Computed values

## OH-terminated α-cristobalite SiO2(101) with 4.9 single Si-OH groups per nm², band of the Si-O stretch of OH bonded to Mg and Si (3 modes per cell) at the reacting site after the step Mg-O-H* + HfCl4 → Mg-O-HfCl3* + HCl (earlier: MgCp2 binds at O-H and loses Cp as CpH, then H2O replaces the grafted group's Cp with OH, releasing CpH), simulation cell of 1.6 nm²
DFT-PBEsol results
remark: such values missed their lab check in r2SCAN+rVV10; the product may have lower forms
intensity-weighted mean harmonic frequency: 881 cm⁻¹